First-principles data

compound  space group  system  method  remark  result
C₄H₁₆B₅NO₁₁  P1  +0.75% biaxial strain parallel to (001)  HSE06+D3  -  longest distance from B to its first shell of neighbours 1.481 Å
La2O3  Pnma  +1% biaxial strain in the (100) plane  TASK  -  electron effective mass 0.84 m_e
Li₂O (lithium oxide)  P4₂/mnm  -  r2SCAN  -  electron effective mass 0.58 m_e
TiNbCo2Cu  P42/mnm  -  PBEsol  -  bulk modulus 193 GPa
fluorite-type americium dioxide  -  -  LDA  doubtful  density of states within about 0.2 eV of the Fermi level 4.621 states/eV per atom; mean Fermi velocity 0.696 10⁵ m/s
Sn2TeSe6  P-31m  -  MACE-MPA-0+D3(BJ) (machine-learned potential)  -  volume 26.4 Å³/atom
AlCr₂O₆Sc  R3  [0001] axis strained uniaxially by -0.8%  PBEsol  -  lattice constant a 5.012 Å; lattice constant c 13.44 Å; density 4.634 g/cm³; mean distance to the nearest neighbour 1.935 Å; shortest distance from Sc to its first shell of neighbours 2.023 Å; longest distance from Sc to its first shell of neighbours 2.189 Å
Ag₃BiGa₂Se₆  C2/m  -  BEEF-vdW  -  theoretical band gap 0.00 eV
C₂Hf₃Se₂Ti  P3̄m1  -  r2SCAN  -  formation energy -1.32 eV/atom
InGa5AsSb5  P3m1  +1.2% uniaxial strain along [0001]  r2SCAN  -  mean transverse strain -0.210 %
FeNi3S4  P-43m  +3% biaxial strain in the (001) plane  PBEsol  -  theoretical band gap 0.00 eV
Ag2CuGa2  I4mm  -  HSE06  -  volume 16.2 Å³/atom
B2 IrAl  Pm-3m  -0.75% biaxial strain in the (111) plane  r2SCAN  doubtful  mean Fermi velocity 4.707 10⁵ m/s
U₃Si (triuranium silicide)  I4/mcm  (100) plane strained biaxially by +3.6%, remaining dimensions unchanged  PBEsol  -  density of states within about 0.2 eV of the Fermi level 2.413 states/eV per atom; energy relative to the unstrained cell 53.17 meV/atom; mean in-plane stress, positive in tension 11.59 GPa
B₄Cu₂Mn  Immm  -  HSE06  doubtful: it includes the strain energy of another functional's geometry  formation energy 0.19 eV/atom
MgNi5  Cmmm  -  optPBE-vdW  -  theoretical band gap 0.00 eV